Calculated properties

formula & space group & case & method & remark & result \\
\hline
La$_{2}$ZnO$_{4}$ & C2/m & hole carriers & r2SCAN + SOC & - & maximum power factor divided by relaxation time at 600 K 19 ×10¹⁰ W/(m K² s); maximum power factor divided by relaxation time at 900 K 20 ×10¹⁰ W/(m K² s) \\
SrInF$_{5}$ & C2/c & hole carriers & HSE06 + SOC & - & maximum power factor divided by relaxation time at room temperature 23 ×10¹⁰ W/(m K² s); maximum power factor divided by relaxation time at 600 K 24 ×10¹⁰ W/(m K² s); maximum power factor divided by relaxation time at 900 K 22 ×10¹⁰ W/(m K² s) \\
Sb4S3 & R-3m & holes & r2SCAN + SOC & The undoped crystal's own electrons and holes change the coefficient by 10 μV/K or more up to 10²⁰ per cm³ at 300 K, up to 10²¹ at 600 K and up to 10²¹ at 900 K, and the second set's often at heavier doping and lower temperature too. Those values, of which some even have their sign reversed, hang on the overlap, and on giving electrons and holes the same relaxation time. r2SCAN can close a real gap. HSE06 gives these bands no gap & maximum power factor divided by relaxation time at room temperature 2.6 ×10¹⁰ W/(m K² s); maximum power factor divided by relaxation time at 600 K 4.2 ×10¹⁰ W/(m K² s); maximum power factor divided by relaxation time at 900 K 2.3 ×10¹⁰ W/(m K² s) \\
BiAsSe$_{3}$ & P2$_{1}$/m & hole carriers & HSE06 + SOC & - & maximum PF/τ at 600 K with a Seebeck coefficient of at least 100 μV/K in magnitude 23 ×10¹⁰ W/(m K² s) \\
davidlloydite (Zn$_{3}$(AsO$_{4}$)$_{2}$·4H$_{2}$O) & - & hole carriers & HSE06 + SOC & The holes are so heavy that they may hop rather than move in bands, which the calculation assumes & maximum power factor divided by relaxation time at room temperature 12 ×10¹⁰ W/(m K² s); maximum power factor divided by relaxation time at 600 K 14 ×10¹⁰ W/(m K² s); maximum power factor divided by relaxation time at 900 K 14 ×10¹⁰ W/(m K² s) \\
Ba$_{3}$SrTa$_{2}$O$_{9}$ & P6$_{3}$/mmc & mobile electrons & r2SCAN + SOC & - & maximum power factor divided by relaxation time at room temperature 16 ×10¹⁰ W/(m K² s); maximum power factor divided by relaxation time at 600 K 27 ×10¹⁰ W/(m K² s); maximum power factor divided by relaxation time at 900 K 32 ×10¹⁰ W/(m K² s) \\
ordered GeTe$_{0.5}$S$_{0.5}$ & P2$_{1}$/m & mobile electrons & HSE06 + SOC & - & maximum power factor divided by relaxation time at room temperature 25 ×10¹⁰ W/(m K² s); maximum power factor divided by relaxation time at 600 K 79 ×10¹⁰ W/(m K² s); maximum power factor divided by relaxation time at 900 K 140 ×10¹⁰ W/(m K² s) \\
ordered CdTe$_{0.2}$Se$_{0.8}$ & P3m1 & mobile electrons & HSE06 + SOC & - & maximum power factor divided by relaxation time at room temperature 1.3 ×10¹⁰ W/(m K² s); maximum power factor divided by relaxation time at 600 K 2.9 ×10¹⁰ W/(m K² s); maximum power factor divided by relaxation time at 900 K 5.1 ×10¹⁰ W/(m K² s) \\
ordered W$_{0.75}$Mo$_{0.25}$S$_{2}$ & P$\bar{6}$m2 & mobile electrons & HSE06 + SOC & - & maximum PF/τ at room temperature with a Seebeck coefficient of at least 100 μV/K in magnitude 4.6 ×10¹⁰ W/(m K² s) \\
ordered Mg$_{0.2}$Zn$_{0.8}$Se & P3m1 & hole carriers & HSE06 + SOC & - & maximum power factor divided by relaxation time at room temperature 3.5 ×10¹⁰ W/(m K² s); maximum power factor divided by relaxation time at 600 K 11 ×10¹⁰ W/(m K² s); maximum power factor divided by relaxation time at 900 K 23 ×10¹⁰ W/(m K² s) \\
Ge$_{3}$TeSe$_{2}$ & P3m1 & mobile electrons & r2SCAN + SOC & The undoped crystal's own electrons and holes change the coefficient by 10 μV/K or more up to 10¹⁸ per cm³ at 600 K and up to 10¹⁹ at 900 K, and the second set's often at heavier doping and lower temperature too. Those values hang on the gap, and on giving electrons and holes the same relaxation time. r2SCAN usually makes a gap too narrow. HSE06 gives these bands a gap of 0.55 eV & maximum PF/τ at 600 K with a Seebeck coefficient of at least 100 μV/K in magnitude 45 ×10¹⁰ W/(m K² s) \\
Sr(ClO$_{4}$)$_{2}$·4H$_{2}$O & P$\bar{1}$ & hole carriers & r2SCAN + SOC & The holes are so heavy that they may hop rather than move in bands, which the calculation assumes & maximum power factor divided by relaxation time at room temperature 3.2 ×10¹⁰ W/(m K² s); maximum power factor divided by relaxation time at 600 K 3.9 ×10¹⁰ W/(m K² s); maximum power factor divided by relaxation time at 900 K 3.8 ×10¹⁰ W/(m K² s) \\
Li$_{3}$CuO$_{3}$ & P4$_{2}$/mnm & hole carriers & r2SCAN + SOC & The undoped crystal's own electrons and holes change the coefficient by 10 μV/K or more up to 10¹⁸ per cm³ at 900 K, and the second set's often at heavier doping and lower temperature too. Those values hang on the gap, and on giving electrons and holes the same relaxation time. r2SCAN usually makes a gap too narrow. HSE06 gives these bands a gap of 2.93 eV; The holes are so heavy that they may hop rather than move in bands, which the calculation assumes & maximum power factor divided by relaxation time at room temperature 9.5 ×10¹⁰ W/(m K² s); maximum power factor divided by relaxation time at 600 K 14 ×10¹⁰ W/(m K² s); maximum power factor divided by relaxation time at 900 K 16 ×10¹⁰ W/(m K² s) \\
ordered MoSe$_{1.5}$S$_{0.5}$ & P$\bar{6}$m2 & mobile electrons & r2SCAN + SOC & The undoped crystal's own electrons and holes change the coefficient by 10 μV/K or more up to 10¹⁸ per cm³ at 600 K and up to 10¹⁹ at 900 K, and the second set's often at heavier doping and lower temperature too. Those values hang on the gap, and on giving electrons and holes the same relaxation time. r2SCAN usually makes a gap too narrow & maximum power factor divided by relaxation time at room temperature 4.3 ×10¹⁰ W/(m K² s); maximum power factor divided by relaxation time at 600 K 8.0 ×10¹⁰ W/(m K² s); maximum power factor divided by relaxation time at 900 K 11 ×10¹⁰ W/(m K² s) \\
lithium hexafluorobismuthate & R$\bar{3}$ & hole carriers & HSE06 + SOC & The holes are so heavy that they may hop rather than move in bands, which the calculation assumes & maximum power factor divided by relaxation time at room temperature 19 ×10¹⁰ W/(m K² s); maximum power factor divided by relaxation time at 600 K 17 ×10¹⁰ W/(m K² s); maximum power factor divided by relaxation time at 900 K 15 ×10¹⁰ W/(m K² s) \\
CaIn$_{2}$P$_{2}$ & R$\bar{3}$m & mobile electrons & r2SCAN + SOC & The undoped crystal's own electrons and holes change the coefficient by 10 μV/K or more up to 10¹⁸ per cm³ at 900 K, and the second set's often at heavier doping and lower temperature too. Those values hang on the gap, and on giving electrons and holes the same relaxation time. r2SCAN usually makes a gap too narrow. HSE06 gives these bands a gap of 1.12 eV & maximum power factor divided by relaxation time at room temperature 18 ×10¹⁰ W/(m K² s); maximum power factor divided by relaxation time at 600 K 52 ×10¹⁰ W/(m K² s); maximum power factor divided by relaxation time at 900 K 88 ×10¹⁰ W/(m K² s) \\
In4Se3S & P63mc & electrons & HSE06 + SOC & - & maximum power factor divided by relaxation time at room temperature 1.5 ×10¹⁰ W/(m K² s); maximum power factor divided by relaxation time at 600 K 3.9 ×10¹⁰ W/(m K² s) \\
Sr$_{5}$Bi$_{2}$Te$_{2}$S$_{6}$ & P$\bar{3}$m1 & mobile electrons & r2SCAN + SOC & The undoped crystal's own electrons and holes change the coefficient by 10 μV/K or more up to 10¹⁸ per cm³ at 600 K and up to 10¹⁸ at 900 K, and the second set's often at heavier doping and lower temperature too. Those values hang on the gap, and on giving electrons and holes the same relaxation time. r2SCAN usually makes a gap too narrow. HSE06 gives these bands a gap of 0.61 eV & maximum power factor divided by relaxation time at room temperature 1.9 ×10¹⁰ W/(m K² s); maximum power factor divided by relaxation time at 600 K 3.3 ×10¹⁰ W/(m K² s); maximum power factor divided by relaxation time at 900 K 5.4 ×10¹⁰ W/(m K² s) \\
ordered Mg$_{0.2}$Zn$_{0.8}$S & P3m1 & hole carriers & r2SCAN + SOC & - & maximum PF/τ at room temperature with a Seebeck coefficient of at least 100 μV/K in magnitude 4.1 ×10¹⁰ W/(m K² s) \\
MgSeO$_{3}$·2H$_{2}$O & P2$_{1}$/c & hole carriers & r2SCAN + SOC & The holes are so heavy that they may hop rather than move in bands, which the calculation assumes & maximum power factor divided by relaxation time at 600 K 8.2 ×10¹⁰ W/(m K² s); maximum power factor divided by relaxation time at 900 K 7.2 ×10¹⁰ W/(m K² s) \\
Na$_{6}$Ge$_{2}$S$_{7}$ & C2/c & hole carriers & HSE06 + SOC & The holes are so heavy that they may hop rather than move in bands, which the calculation assumes & maximum power factor divided by relaxation time at room temperature 8.5 ×10¹⁰ W/(m K² s) \\
orthorhombic Cl₃RbSr & Pnma & hole-type charge carriers & r2SCAN + SOC & The holes are so heavy that they may hop rather than move in bands, which the calculation assumes & maximum power factor divided by relaxation time at room temperature 4.8 ×10¹⁰ W/(m K² s); maximum power factor divided by relaxation time at 600 K 6.7 ×10¹⁰ W/(m K² s) \\
hexagonal BTO & P6$_{3}$/mmc & hole carriers & r2SCAN + SOC & - & maximum PF/τ at room temperature with a Seebeck coefficient of at least 100 μV/K in magnitude 7.5 ×10¹⁰ W/(m K² s) \\
zinc citrate dihydrate & P$\bar{1}$ & mobile electrons & r2SCAN + SOC & The electrons are so heavy that they may hop rather than move in bands, which the calculation assumes & maximum power factor divided by relaxation time at room temperature 8.4 ×10¹⁰ W/(m K² s); maximum power factor divided by relaxation time at 600 K 8.6 ×10¹⁰ W/(m K² s); maximum power factor divided by relaxation time at 900 K 8.5 ×10¹⁰ W/(m K² s) \\